DFT results

At the transition-state theory on rev-vdW-DF2//r2SCAN+rVV10 level, tetraisopropoxohafnium adsorbed on a full inhibitor layer of aniline (bound by aniline → C6H6N* + ½ H2; 2.0 per nm²), less one molecule per cell, on bare W(110) surface (surface cell area 1.48 nm²) (remark: not checked against measurements; with estimated vibrations) shows an Arrhenius activation energy of molecular desorption at 250 °C of 2.82 eV, a common logarithm of k_des in s⁻¹ for the molecularly adsorbed species leaving intact at 150 °C of -11.0, a common logarithm of k_des in s⁻¹ for the molecularly adsorbed species leaving intact at 250 °C of -4.5 and a common logarithm of k_des in s⁻¹ for the molecularly adsorbed species leaving intact at 350 °C of -0.2.
At the transition-state theory on optB88-vdW//r2SCAN+rVV10 level, bis(ethylcyclopentadienyl)ruthenium adsorbed on a full inhibitor layer of acetic acid (bound by AcOH + OH* → C2H3O2* + H2O; 3.4 per nm²), less one molecule per cell, on amorphous SiO2 with 4.1×10¹⁴ OH/cm² (surface cell area 1.45 nm²) (remark: not checked against measurements; one patch of a glass that a learned potential made; the slab has a lower form; with estimated vibrations) shows an Arrhenius activation energy of molecular desorption at 250 °C of 0.91 eV, a common logarithm of k_des in s⁻¹ for the molecularly adsorbed species leaving intact at 150 °C of 7.3, a common logarithm of k_des in s⁻¹ for the molecularly adsorbed species leaving intact at 250 °C of 9.4 and a common logarithm of k_des in s⁻¹ for the molecularly adsorbed species leaving intact at 350 °C of 10.8.
At the transition-state theory on rev-vdW-DF2//r2SCAN+rVV10 level, tricarbonyl(trimethylenemethane)ruthenium adsorbed on a full inhibitor layer of butanal (bound by butanal → C4H8O*; 0.9 per nm²) on amorphous Si3N4 with 4.3 NH2 and 4.3 NH per nm² (1.16 nm² cell) (remark: not checked against measurements; one patch of a glass that a learned potential made; the slab has a lower form; with estimated vibrations) shows an Arrhenius activation energy of molecular desorption at 250 °C of 0.52 eV, a common logarithm of k_des in s⁻¹ for the molecularly adsorbed species leaving intact at 150 °C of 11.3 and a common logarithm of k_des in s⁻¹ for the molecularly adsorbed species leaving intact at 250 °C of 12.5.
According to transition-state theory on optB88-vdW//r2SCAN+rVV10, bis(cyclopentadienyl)cobalt adsorbed on a full inhibitor layer of acetylacetone (enol) (bound by Hacac → C5H7O2* + ½ H2; 2.7 per nm²) on bare Cu(111) surface (surface cell area 1.48 nm²) (remark: not checked against measurements; the inhibitors move aside, over an unknown barrier; with estimated vibrations) has an Arrhenius activation energy of molecular desorption at 250 °C of 0.79 eV, a common logarithm of k_des in s⁻¹ for the molecularly adsorbed species leaving intact at 150 °C of 7.0, a common logarithm of k_des in s⁻¹ for the molecularly adsorbed species leaving intact at 250 °C of 8.8 and a common logarithm of k_des in s⁻¹ for the molecularly adsorbed species leaving intact at 350 °C of 10.0.
At the transition-state theory on rev-vdW-DF2//r2SCAN+rVV10 level, (cyclopentadienyl)tris(dimethylamido)hafnium adsorbed on a full inhibitor layer of ethanethiol (bound by EtSH + OH* → C2H5S* + H2O; 3.3 per nm²) on amorphous HfO2 with 6.7×10¹⁴ OH/cm² (surface cell area 1.19 nm²) (remark: not checked against measurements; one patch of a glass that a learned potential made; with estimated vibrations) shows an Arrhenius activation energy of molecular desorption at 250 °C of 0.66 eV, a common logarithm of k_des in s⁻¹ for the molecularly adsorbed species leaving intact at 150 °C of 11.2 and a common logarithm of k_des in s⁻¹ for the molecularly adsorbed species leaving intact at 250 °C of 12.7.
At the transition-state theory on r2SCAN+rVV10 level, bis(ethylbenzene)molybdenum adsorbed on a full inhibitor layer of 3-hexyne (bound by hexyne → C6H9* + ½ H2; 3.3 per nm²) on bare Mo(110) surface (surface cell area 1.54 nm²) (remark: not checked against measurements; a structure isn't fully relaxed; with estimated vibrations) shows an Arrhenius activation energy of molecular desorption at 250 °C of 0.73 eV, a log10 of the pre-exponential for desorption of the adsorbed molecule without reaction, in s⁻¹, at 250 °C of 18.4, a common logarithm of k_des in s⁻¹ for the molecularly adsorbed species leaving intact at 150 °C of 9.7, a common logarithm of k_des in s⁻¹ for the molecularly adsorbed species leaving intact at 250 °C of 11.4 and a common logarithm of k_des in s⁻¹ for the molecularly adsorbed species leaving intact at 350 °C of 12.5.
At the transition-state theory on rev-vdW-DF2//r2SCAN+rVV10 level, tricarbonyl(trimethylenemethane)ruthenium adsorbed on a full inhibitor layer of iodoethane (bound by EtI → C2H4* + I* + ½ H2; 2.5 per nm²), less one molecule per cell, on bare Ru(0001) surface (surface cell area 1.57 nm²) (remark: not checked against measurements; the inhibitors move aside, over an unknown barrier; with estimated vibrations) shows an Arrhenius activation energy of molecular desorption at 250 °C of 2.92 eV, a common logarithm of k_des in s⁻¹ for the molecularly adsorbed species leaving intact at 150 °C of -16.6, a common logarithm of k_des in s⁻¹ for the molecularly adsorbed species leaving intact at 250 °C of -9.9 and a common logarithm of k_des in s⁻¹ for the molecularly adsorbed species leaving intact at 350 °C of -5.4.
At the transition-state theory on r2SCAN+rVV10 level, tetrakis(dimethylamido)molybdenum adsorbed on amorphous Al2O3 with 7.2×10¹⁴ OH/cm² (surface cell area 1.11 nm²) (remark: not checked against measurements; a lower, reacted state exists; a structure isn't fully relaxed; one patch of a glass that a learned potential made; the slab has a lower form) shows an Arrhenius activation energy of molecular desorption at 250 °C of 1.32 eV, a log10 of the pre-exponential for desorption of the adsorbed molecule without reaction, in s⁻¹, at 250 °C of 21.9, a common logarithm of k_des in s⁻¹ for the molecularly adsorbed species leaving intact at 150 °C of 6.1, a common logarithm of k_des in s⁻¹ for the molecularly adsorbed species leaving intact at 250 °C of 9.2, a common logarithm of k_des in s⁻¹ for the molecularly adsorbed species leaving intact at 350 °C of 11.2 and a common logarithm of k_des in s⁻¹ for the molecularly adsorbed species leaving intact at 450 °C of 12.6.
According to transition-state theory on optB88-vdW//r2SCAN+rVV10, MoO2Cl2 adsorbed on a full inhibitor layer of pyridine (bound by pyridine → C5H4N* + ½ H2; 4.5 per nm²), less one molecule per cell, on pristine (100) surface of TiN (surface cell area 1.78 nm²) (remark: not checked against measurements; the adsorbed precursor is ionized, so this holds only at about one per cell; with estimated vibrations) has an Arrhenius activation energy of molecular desorption at 400 °C of 1.09 eV, a common logarithm of k_des in s⁻¹ for the molecularly adsorbed species leaving intact at 250 °C of 5.9, a common logarithm of k_des in s⁻¹ for the molecularly adsorbed species leaving intact at 400 °C of 8.3 and a common logarithm of k_des in s⁻¹ for the molecularly adsorbed species leaving intact at 550 °C of 9.7.
According to transition-state theory on HSE06-D3(BJ)//r2SCAN+rVV10, tricarbonyl(2,3-dimethylbutadiene)ruthenium adsorbed on monoclinic ZrO2(-111), hydroxylated (4.5 bridging OH per nm²) (surface cell area 1.33 nm²) (remark: not checked against measurements) has an Arrhenius activation energy of molecular desorption at 250 °C of 1.01 eV, a common logarithm of k_des in s⁻¹ for the molecularly adsorbed species leaving intact at 150 °C of 5.9, a common logarithm of k_des in s⁻¹ for the molecularly adsorbed species leaving intact at 250 °C of 8.2, a common logarithm of k_des in s⁻¹ for the molecularly adsorbed species leaving intact at 350 °C of 9.8 and a common logarithm of k_des in s⁻¹ for the molecularly adsorbed species leaving intact at 450 °C of 10.9.
At the transition-state theory on optB88-vdW//r2SCAN+rVV10 level, H2O adsorbed on a full inhibitor layer of butanethiol (bound by BuSH + OH* → C4H9S* + H2O; 2.7 per nm²) on amorphous TiO2 with 4.1×10¹⁴ OH/cm² (surface cell area 1.46 nm²) (remark: r2SCAN+rVV10 missed its lab check on layers' densities and losses; one patch of a glass that a learned potential made) shows an Arrhenius activation energy of molecular desorption at 250 °C of 0.66 eV, a common logarithm of k_des in s⁻¹ for the molecularly adsorbed species leaving intact at 150 °C of 8.0, a common logarithm of k_des in s⁻¹ for the molecularly adsorbed species leaving intact at 250 °C of 9.5, a common logarithm of k_des in s⁻¹ for the molecularly adsorbed species leaving intact at 350 °C of 10.5 and a common logarithm of k_des in s⁻¹ for the molecularly adsorbed species leaving intact at 450 °C of 11.2.
At the transition-state theory on optB88-vdW//r2SCAN+rVV10 level, bis(2,4-dimethylpentadienyl)ruthenium adsorbed on amorphous MoO3, OH coverage 4.1 nm⁻² (native MoOx model) (surface cell area 1.46 nm²) (remark: not checked against measurements; a structure isn't fully relaxed; includes a surface proton's move; its electronic state is in doubt; one patch of a glass that a learned potential made; with estimated vibrations) shows an Arrhenius activation energy of molecular desorption at 250 °C of 1.76 eV, a common logarithm of k_des in s⁻¹ for the molecularly adsorbed species leaving intact at 150 °C of 0.6, a common logarithm of k_des in s⁻¹ for the molecularly adsorbed species leaving intact at 250 °C of 4.7, a common logarithm of k_des in s⁻¹ for the molecularly adsorbed species leaving intact at 350 °C of 7.4 and a common logarithm of k_des in s⁻¹ for the molecularly adsorbed species leaving intact at 450 °C of 9.3.